Computed values

gas-phase dissociative ionization e⁻ + ZnHEt → ZnEt + H⁺ + 2 e⁻ by CCSD(T)//ωB97X-D3(BJ) (remark: not checked against measurements) -> thermodynamic threshold (T = 0 K) 16.94 eV
the gas-phase dissociative electron attachment e⁻ + HfCl(OH)3 → Hf(OH)3⁻ + Cl by PBE0-D3(BJ)//ωB97X-D3(BJ) (remark: not checked against measurements) -> thermodynamic threshold (T = 0 K) 4.88 eV
gas-phase dissociative electron attachment e⁻ + InMe2(NHtBu) → InMe(NHtBu) + CH3⁻ by PBE0-D3(BJ)//ωB97X-D3(BJ) (remark: not checked against measurements) -> thermodynamic threshold (T = 0 K) 2.70 eV
gas-phase ion-pair formation e⁻ + (CF3)2C=CH2 → CF3CCH2⁻ + CF3⁺ + e⁻, parent molecule: hexafluoroisobutene by PBE0-D3(BJ)//ωB97X-D3(BJ) (remark: not checked against measurements) -> thermodynamic threshold (T = 0 K) 11.67 eV
gas-phase dissociative electron attachment e⁻ + ZnCl(hfac) → ZnCl⁻ + hfac, hfac: hexafluoroacetylacetonato by ωB97M-V//ωB97X-D3(BJ) (remark: not checked against measurements) -> thermodynamic threshold (T = 0 K) 2.09 eV
the gas-phase ion-pair formation e⁻ + AsEt3 → AsEt2⁻ + C2H5⁺ + e⁻ by B2GP-PLYP-D3(BJ)//ωB97X-D3(BJ) (remark: not checked against measurements) -> thermodynamic threshold (T = 0 K) 9.92 eV
dissociative electron ionisation of an isolated VH molecule into V⁺, neutral H and 2 outgoing electrons by ωB97M-V//ωB97X-D3(BJ) (remark: not checked against measurements) -> thermodynamic threshold (T = 0 K) 9.11 eV
gas-phase dissociative ionization e⁻ + SiMe2(NMe2)2 → SiMe(NMe2)2⁺ + CH3 + 2 e⁻ by ωB97M-V//ωB97X-D3(BJ) (remark: not checked against measurements) -> thermodynamic threshold (T = 0 K) 9.02 eV
reaction MnCl(CO)₃(g) + e⁻ → MnCl(CO)₂⁻(g) + CO(g) by r2SCAN-D4//ωB97X-D3(BJ) (remark: not checked against measurements; the double hybrid and the other functionals disagree; a ground state's spin is unsure) -> thermodynamic threshold (T = 0 K) -0.38 eV
the gas-phase dissociative electron attachment e⁻ + BCl(NEtMe) → B(NEtMe) + Cl⁻ by PBE0-D3(BJ)//ωB97X-D3(BJ) (remark: not checked against measurements) -> thermodynamic threshold (T = 0 K) 0.51 eV
the gas-phase dissociative ionization e⁻ + InCl(NH2)2 → In(NH2)2 + Cl⁺ + 2 e⁻ by B2GP-PLYP-D3(BJ)//ωB97X-D3(BJ) (remark: not checked against measurements) -> thermodynamic threshold (T = 0 K) 16.89 eV
the gas-phase dissociative ionization e⁻ + AlH(PH3) → AlH⁺ + PH3 + 2 e⁻ by CCSD(T)//ωB97X-D3(BJ) (remark: not checked against measurements) -> thermodynamic threshold (T = 0 K) 8.50 eV
the gas-phase dissociative ionization e⁻ + [AlI3]2 → AlI3⁺ + AlI3 + 2 e⁻ by PBE0-D3(BJ)//ωB97X-D3(BJ) (remark: not checked against measurements) -> thermodynamic threshold (T = 0 K) 10.45 eV
gas-phase dissociative ionization e⁻ + Se(tBu)Cl → SeCl + tBu⁺ + 2 e⁻ by r2SCAN-D4//ωB97X-D3(BJ) (remark: not checked against measurements) -> thermodynamic threshold (T = 0 K) 9.06 eV
gas-phase dissociative ionization e⁻ + Ir(CO)(PMe3) → Ir(CO)⁺ + PMe3 + 2 e⁻ by B2GP-PLYP-D3(BJ)//ωB97X-D3(BJ) (remark: not checked against measurements) -> thermodynamic threshold (T = 0 K) 11.26 eV
the gas-phase dissociative electron attachment e⁻ + GeH2FCl → GeH2Cl + F⁻ by ωB97M-V//ωB97X-D3(BJ) (remark: not checked against measurements) -> thermodynamic threshold (T = 0 K) 2.01 eV
formation of the Ir(PF₃)₂⁺/PF₃⁻ ion pair in electron collisions with free Ir(PF₃)₃ molecules by B2GP-PLYP-D3(BJ)//ωB97X-D3(BJ) (remark: not checked against measurements) -> thermodynamic threshold (T = 0 K) 9.88 eV
the gas-phase dissociative ionization e⁻ + WO2Me → W(O)Me⁺ + O + 2 e⁻ by PBE0-D3(BJ)//ωB97X-D3(BJ) (remark: not checked against measurements) -> thermodynamic threshold (T = 0 K) 14.79 eV
gas-phase ion-pair formation e⁻ + SiH3(iPr) → SiH3⁻ + iPr⁺ + e⁻ by ωB97M-V//ωB97X-D3(BJ) (remark: not checked against measurements) -> thermodynamic threshold (T = 0 K) 9.25 eV
dissociative attachment of a free electron to TaO(OH) (gas phase, products Ta(OH)⁻ and O) by ωB97M-V//ωB97X-D3(BJ) (remark: not checked against measurements; spin-contaminated) -> thermodynamic threshold (T = 0 K) 7.56 eV
gas-phase dissociative electron attachment e⁻ + Fe(CO)3(NCMe) → Fe(CO)3⁻ + MeCN, NCMe: acetonitrile by r2SCAN-D4//ωB97X-D3(BJ) (remark: not checked against measurements; a ground state's spin is unsure) -> thermodynamic threshold (T = 0 K) -0.51 eV
the gas-phase ion-pair formation e⁻ + Hf(NMe2)4 → Hf(NMe2)3⁺ + NMe2⁻ + e⁻ by PBE0-D3(BJ)//ωB97X-D3(BJ) (remark: not checked against measurements) -> thermodynamic threshold (T = 0 K) 8.79 eV
gas-phase dissociative ionization e⁻ + ZrMeF3 → ZrF3 + CH3⁺ + 2 e⁻ by r2SCAN-D4//ωB97X-D3(BJ) (remark: not checked against measurements) -> thermodynamic threshold (T = 0 K) 13.12 eV
gas-phase dissociative electron attachment e⁻ + AlH(NHMe) → Al(NHMe) + H⁻ by PBE0-D3(BJ)//ωB97X-D3(BJ) (remark: not checked against measurements) -> thermodynamic threshold (T = 0 K) 1.24 eV